hybrid DFT (HSE06) gives cobalt at a substitutional site in C (No. 227) (charge -1, spin 1, about C3v symmetry, nucleus: C with 4 C at 1.51 to 1.55 Å, 2.6 Å from the atom with the most spin, mean of 3 alike) a smallest-magnitude principal value of the ¹³C hyperfine tensor of 4.51 MHz, an A(¹³C) principal value (second largest in magnitude) of 4.99 MHz, a ¹³C hyperfine principal value A_zz (largest in magnitude) of 7.71 MHz and a core contribution to A_iso(¹³C) of -0.61 MHz.
hybrid DFT (HSE06) gives hydrogen at an interstitial site next to a vanadium atom occupying a silicon lattice site in 4H-SiC (4H polytype, charge -1, spin 1/2, on the hexagonal site of Si, about Cs symmetry, nucleus: C with 3 Si at 1.85 Å and 1 V at 2.07 Å, 2.07 Å from the atom with the most spin) (remark: a mean over unlike nuclei or directions) a smallest-magnitude principal value of the ¹³C hyperfine tensor of -11.4 MHz, an A(¹³C) principal value (second largest in magnitude) of -11.7 MHz, a ¹³C hyperfine principal value A_zz (largest in magnitude) of -15.6 MHz and a core contribution to A_iso(¹³C) of 1.11 MHz.